Calculated properties

Q: What does r²SCAN give for O-vacancy defect near the interface between SiO2 and Si(001) (0.2 Å into the Si from interface 2, at a site bonded to 2 Si) (remark: one site in one model; the same calculation in HSE06 missed its lab check)?
A: The effective electron correlation energy, U_eff, of the defect in charge state +1 is -0.93 eV.

Q: What does TASK give for an interstitial H atom near the interface of a Si3N4 layer on Si(001) (8.5 Å into the Si from interface 1, bonded to 2 Si at charge +1, bonded to 1 Si at charge -1) (remark: one site in one model; the same calculation in HSE06 missed its lab check)?
A: The effective electron correlation energy, U_eff, of the defect in charge state 0 is -0.10 eV.

Task: estimate the HSE06+D3(BJ) result for an S vacancy near the interface between amorphous Al2O3 and monolayer MoS2, Al2O3 on top (1.5 Å into the monolayer MoS2 from interface 2, at a site bonded to 3 Mo) (remark: one site in one model; a nearby site is lower; a lower state of another sort isn't counted; a broken-symmetry spin state; this method missed its lab check).
Answer: effective electron correlation energy, U_eff, of the defect in charge state 0 1.32 eV and effective electron correlation energy, U_eff, of the defect in charge state -1 0.65 eV

Task: estimate the HISS result for interstitial H near the interface of Al2O3 on GaN(0001) (1.3 Å into the GaN from interface 1, the Ga face, (0001), of GaN against Al2O3, bonded to 1 N at charge +1, bonded to 1 Ga at charge -1) (remark: one site in one model; the H stays a proton, with its electrons on the stack's own atoms; its depth differs with its charge; the same calculation in HSE06 missed its lab check).
Answer: effective electron correlation energy, U_eff, of the defect in charge state 0 -1.07 eV

Task: estimate the TASK result for interstitial H near the interface of nitrided SiO2 on the polar faces of 4H-SiC (1.2 Å into the amorphous SiO2 from interface 2, the C face, (000-1), of 4H-SiC against nitrided SiO2, bonded to 1 N at charge +1, bonded to 1 O at charge -1) (remark: one site in one model; the H stays a proton, with its electrons on the stack's own atoms; its depth differs with its charge; the same calculation in HSE06 missed its lab check).
Answer: effective electron correlation energy, U_eff, of the defect in charge state 0 -0.13 eV

Q: What does HSE06 give for the O2 interstitial in amorphous Ga-Zn oxide with a cation ratio of Ga:Zn = 1:5 (mean over sites beside voids) (remark: a learned potential made the glass; not checked against measurements, and a related check on crystals missed)?
A: The effective electron correlation energy (U) is 0.25 eV.

Q: What does DD-PBE0 give for the molecular O2 interstitial defect in a-InGaZnO4 cooled at a rate of 3 K ps⁻¹ (at a site beside a void where it rests at charge 0 as a triplet O2 molecule, with O bonded to Zn at 2.25 Å, and O bonded to In at 2.52 Å) (remark: a learned potential made the glass; not checked against measurements, and a related check on crystals missed; one site in one model)?
A: The effective electron correlation energy (U) is 0.53 eV.

Q: What does HSE06 give for an interstitial O2 molecule in amorphous In-Ga-Zn oxide (In:Ga:Zn = 1:3:6) (at a site beside a void where it rests at charge 0 as a triplet O2 molecule, with O bonded to no metal, and O bonded to no metal) (remark: a learned potential made the glass; not checked against measurements, and a related check on crystals missed; one site in one model)?
A: The effective electron correlation energy (U) is -0.41 eV.